Simulation summary

rhombohedral La$_{2}$GeI$_{2}$ (R$\bar{3}$m) by HSE06 -> calculated largest gap near E$_{F}$ 0.710 eV, calculated highest occupied to lowest unoccupied eigenvalue gap 0.710 eV
rhombohedral potassium chromium disulfide (KCrS$_{2}$) (R3m), neutral native K interstitial, 28-atom cell by HSE06 -> calculated largest gap near E$_{F}$ 2.171 eV, calculated highest occupied to lowest unoccupied eigenvalue gap 0.000 eV, total magnetization of the cell 22 μ_B, largest local spin magnetic moment μ$_{spin}$ 3.307 μ_B
triclinic MnBiAsO$_{5}$ (P$\bar{1}$), substitutional Ni on the Mn site, 1 in 4 by HSE06 -> calculated largest gap near E$_{F}$ 3.701 eV, calculated highest occupied to lowest unoccupied eigenvalue gap 3.701 eV, total magnetization of the cell 3 μ_B, largest local spin magnetic moment μ$_{spin}$ 4.404 μ_B
KLi2AcBi2 (P-3m1), Cd substituting for Li, 1 in 8 by r2SCAN -> calculated largest gap near E$_{F}$ 0.454 eV, calculated highest occupied to lowest unoccupied eigenvalue gap 0.000 eV
orthorhombic Mg$_{3}$CrN$_{4}$ (Pmn2$_{1}$) by LDA -> calculated largest gap near E$_{F}$ 1.687 eV, calculated highest occupied to lowest unoccupied eigenvalue gap 1.687 eV
MgCdZn2Te4 (R3m), neutral Te vacancy (next to 3 Mg and 1 Zn), 32-atom cell by GW (G0W0 from r²SCAN) -> calculated largest gap near E$_{F}$ 1.555 eV, calculated highest occupied to lowest unoccupied eigenvalue gap 1.555 eV
β-aluminum titanate, substitutional Li on the Al site, 1 in 12 by HSE06 -> calculated largest gap near E$_{F}$ 2.317 eV, calculated highest occupied to lowest unoccupied eigenvalue gap 0.265 eV, total magnetization of the cell 2 μ_B, largest local spin magnetic moment μ$_{spin}$ 0.716 μ_B
Hf2ZrTiSe8, sheet by HSE06 -> calculated largest gap near E$_{F}$ 0.996 eV, calculated highest occupied to lowest unoccupied eigenvalue gap 0.996 eV
monoclinic MgPb$_{2}$SnTe$_{4}$ (P2/m), neutral native Mg interstitial, 32-atom cell by r2SCAN -> calculated largest gap near E$_{F}$ 0.357 eV, calculated highest occupied to lowest unoccupied eigenvalue gap 0.000 eV
ScGeBiTe$_{4}$, substitutional Sb on the Te site (next to 3 Bi) in a sheet, 1 in 16 by SCAN+rVV10 -> calculated largest gap near E$_{F}$ 0.955 eV, calculated highest occupied to lowest unoccupied eigenvalue gap 0.000 eV
YCuSnS₃ (Ama2) by GAM -> calculated largest gap near E$_{F}$ 1.513 eV, calculated highest occupied to lowest unoccupied eigenvalue gap 1.513 eV
InGaSTe, neutral Te-on-S antisite in a sheet, 36-atom cell by HSE06 -> calculated largest gap near E$_{F}$ 2.400 eV, calculated highest occupied to lowest unoccupied eigenvalue gap 2.400 eV
MgNiF5 (C2/c) by HSE06 (remark: not the ground state; doubtful) -> calculated largest gap near E$_{F}$ 2.634 eV
monoclinic lithium indium tungstate (LiInW$_{2}$O$_{8}$) (C2/c), substitutional Na on the Li site, 1 in 4 by HISS+SOC -> calculated largest gap near E$_{F}$ 5.399 eV, calculated highest occupied to lowest unoccupied eigenvalue gap 5.399 eV
orthorhombic In$_{6}$Ga$_{4}$Al$_{2}$GeSb$_{11}$ (Fmm2) by HSE06 -> calculated largest gap near E$_{F}$ 0.353 eV, calculated highest occupied to lowest unoccupied eigenvalue gap 0.000 eV
δ′-strontium metasilicate, substitutional Ga on the Si site (site 1 of 2), 1 in 8 by HSE06 -> calculated largest gap near E$_{F}$ 4.342 eV, calculated highest occupied to lowest unoccupied eigenvalue gap 1.824 eV, total magnetization of the cell 1 μ_B, largest local spin magnetic moment μ$_{spin}$ 0.783 μ_B